LC-ωPBE-D3(BJ)/SMD//B3LYP-D4 gives the cleavage of the Si–O bond in Si(OH)<sub>2</sub>F-OH by aqueous HF<sub>2</sub>⁻ (3 additional explicit water molecules, 1 M etchant, associative mechanism) (remark: this method missed its lab check; the change with temperature is unreliable) a log10 of the Eyring rate constant per bond (s⁻¹) at 80 °C and 1 M etchant of 5.9.

rev-vdW-DF2 gives atomic C adsorbed on Mo/Si-terminated tetragonal MoSi2(110) a shortest interfacial C–Si bond, adsorbate C to surface Si of 1.78 Å and a shortest interfacial C–Mo bond, adsorbate C to surface Mo of 2.35 Å.

optB88-vdW//rev-vdW-DF2 predicts that an adlayer of CH3O on Si-terminated CoSi2(111) (1.12 nm² cell) (remark: not checked against measurements) has a coverage-dependent average formation energy per adsorbate, θ = 0.9 nm⁻², relative to CH<sub>4</sub>, H<sub>2</sub>O and H<sub>2</sub> in the gas phase of 0.20 eV.

r²SCAN gives 3C-SiC (F-43m) with Bi on 3.12% of the C sites (1.5×10²¹ cm⁻³) (periodic array of neutral dopants, at the undoped r2SCAN lattice, no spin-orbit coupling) (remark: not checked against measurements; the mass is rough, as the band is strongly mixed) a doped-to-undoped band velocity ratio at the Fermi surface, corrected for supercell band folding of 1.03.

r2SCAN+rVV10 predicts that the etch step (*O)2SiF2 + PF5(g) → (*O)SiF3 + *OPF4 (PF5 breaking the Si-O back bond; once the site has reacted with 1 HF) on a-SiO<sub>2</sub> (4.1 OH/nm²) (reacting Si: initial d(Si-F) = 1.57, 1.58 Å, d(Si-O) = 1.59, 1.61 Å, 1.59 Å bond broken, 1.45 nm² supercell) (remark: one patch of a glass that a learned potential made; one site of one small amorphous model; the surface is metastable, as it has a lower form; charges from the smooth valence density) has a partial charge (Bader) on the reacting silicon at the transition state of 3.28 e, a partial charge (Bader) on the reacting oxygen at the transition state of -1.58 e, a partial charge (Bader) on the reacting phosphorus at the transition state of 3.85 e and a partial charge (Bader) on the reacting fluorine at the transition state of -0.82 e.

HSE gives Tb-substituted polar orthorhombic Hf<sub>0.5</sub>Zr<sub>0.5</sub>O<sub>2</sub> with Tb on 12.5% of cation sites and 3.12% of the O sites vacant to compensate it (zero external stress, one Hf<sub>14</sub>Zr<sub>14</sub>Tb<sub>4</sub>O<sub>62</sub> SQS supercell, one domain, index 1 for the long axis and 3 for the polar axis, pointing along P relative to fluorite) (remark: not checked against measurements) a 31 component of the piezoelectric stress tensor e of -0.33 C/m2, a 32 component of the piezoelectric stress tensor e of -1.03 C/m2, a 15 component of the piezoelectric stress tensor e of 0.14 C/m2 and a 24 component of the piezoelectric stress tensor e of 0.64 C/m2.

r2SCAN-D4//ωB97X-D3(BJ) predicts that the gas-phase dissociative ionization e⁻ + SeMe(vinyl) → Se(vinyl) + CH3⁺ + 2 e⁻ (remark: not checked against measurements) has a minimum energy thermochemically required for the reaction at 0 K of 12.55 eV.

GGA-PBEsol predicts that the band of the Ge-Si stretch of SiH2 bonded to C and Ge (one mode per cell) at the reacting site after the step SiH3CH3(g) → SiH2CH3* + H* (at neighbouring atoms of two dimers in one row (bare Si and bare Ge)) on pristine Si(001)(2×1) (2.4 nm² surface cell) (remark: not checked against measurements; the product may have lower forms) has an infrared intensity I<sub>⊥</sub> (per cell, field perpendicular to the surface plane) of 0.1 km/mol.